{"compound": "initially bare amorphous HfO2, then modified (O replaced by 2 F: 0.8 per nm²)", "system": "recoil ejection of F from the surface, kick along the outward normal to the F atom, which has 2 F-Hf bonds to the surface and lies 0.57 Å below the highest atom, 1.19 nm² cell at 0 K, one trajectory after a recoil of 9.467 eV", "method": "r2SCAN molecular dynamics", "remark": "the fragment may still share charge with the slab where its flight was stopped; a learned potential made the glass", "potential energy gained by the system at time 50.77 fs [eV]": 6.22, "potential energy gained by the system at time 60.87 fs [eV]": 6.52}
{"compound": "fluorine-terminated silicon (100) in the 2×1 reconstruction (one F at each end of every dimer)", "system": "one impact of a neutral 25 eV Kr atom, straight down the normal, aimed 1.31 Å off the Si atom sitting 2.5 Å below the top and 0.63 Å off the Si atom sitting 3.9 Å below the top, slab at 0 K, depth measured downward from the host's highest atom, negative above", "method": "r2SCAN molecular dynamics", "remark": "one trajectory, not a mean", "potential energy gained by the system at time 636.2 fs [eV]": 11.24}